Pb2RhF8 (P-1, triclinic) / r2SCAN meta-GGA / magnetisation 0.066 T
K2Cr2TiTe6 (C2/m, monoclinic) / r2SCAN+rVV10 / magnetisation 0.21 T / spin polarisation at Fermi level 92 %
V4Cr3Ni (Pmmm, orthorhombic) / r2SCAN meta-GGA / magnetisation 0.048 T / spin polarisation at Fermi level 65 %
Y4Co4Ga (C2/m, monoclinic) / r2SCAN meta-GGA / magnetisation 0.22 T / spin polarisation at Fermi level 3 %
Tl2BaPuCl8 (P2/m, monoclinic) / r2SCAN+rVV10 / magnetisation 0.13 T
CaNiCoF6 (P4_2nm, tetragonal) / r2SCAN+U / magnetisation 0.10 T
C12H12CuN2O6S (C2/c, monoclinic) / r2SCAN+rVV10 / magnetisation 0.036 T
Li2MnTi2S6 (C2/m, monoclinic) / r2SCAN meta-GGA / magnetisation 0.30 T
CaMn4O8 (C2/m, monoclinic) / r2SCAN+U / magnetisation 0.96 T
AcURu2 (R-3m) / r2SCAN meta-GGA / magnetisation 0.079 T / spin polarisation at Fermi level 12 %
CoIr6B3 (P2_1/m, monoclinic) / r2SCAN meta-GGA / magnetisation 0.23 T / spin polarisation at Fermi level 8 %
NiRhPd (Cm, monoclinic) / r2SCAN meta-GGA / magnetisation 0.63 T / spin polarisation at Fermi level -46 %
UGeCl6 (R-3, rhombohedral) / r2SCAN+U / magnetisation 0.10 T
BaYb6Si7O24 (P2_1/m, monoclinic) / r2SCAN meta-GGA / magnetisation 0.047 T
EuVO2(SeO3)2 (P-1, triclinic) / r2SCAN meta-GGA / magnetisation 0.43 T
Mn2PtZn (F-43m, cubic) / r2SCAN meta-GGA / magnetisation 0.049 T / spin polarisation at Fermi level 15 %